barium-doped HfO₂ in the polar Pca2_1 phase, Ba on 3.12% of cation sites with compensating V_O on 1.56% of O sites, (111) film at -1% biaxial strain, one quasi-random Hf31BaO63 cell, uniform polarization reversal with the polar and spacer layers swapping roles by DFT (r2SCAN) (remark: not checked against measurements) => energy offset of the reversed-polarization state from the starting state, without dopant migration 34.5 meV per formula unit, Ps = ΔP/2 along the c axis 49.1 μC/cm2
formation of the TaCl₂Br⁺/Br⁻ ion pair in electron collisions with free TaCl₂Br₂ molecules by PBE0-D3(BJ)//ωB97X-D3(BJ) (remark: not checked against measurements) => thermodynamic threshold energy at 0 K 7.95 eV
ordered Hf₀.₅Zr₀.₅O₂ [Pc], complex formed by an O interstitial and an O interstitial (Oᵢ–Oᵢ), polar orthorhombic phase, Hf and Zr in alternate (001) planes, charge +1, spin 1/2, about C1 symmetry, nucleus: O with 1 O at 1.43 Å, 1 Zr at 2.10 Å and 1 Hf at 2.13 Å, part of the defect, 2.58 Å from the atom with the most spin by r2SCAN on HSE06 geometries (remark: this charge is never the stable one) => nuclear quadrupole coupling constant of ¹⁷O -17.7 MHz, Voronoi spin population of the atom 0.035 electrons
4H-SiC, complex formed by a Cl-for-C substitution and a C vacancy defect (ClC–VC), 4H polytype, charge +2, spin 1/2, on the quasi-cubic site of C and the quasi-cubic site of C, about C1 symmetry, nucleus: Si with 2 C at 2.01 to 2.04 Å and 3 Si at 2.30 to 2.65 Å, 2.65 Å from the atom with the most spin by hybrid DFT (HSE06) (remark: the isotropic part lacks core polarization) => isotropic ²⁹Si hyperfine parameter A_iso 81.6 MHz, axial spin-dipolar term b of the ²⁹Si A-tensor (A∥ = a_iso + 2b) -8.84 MHz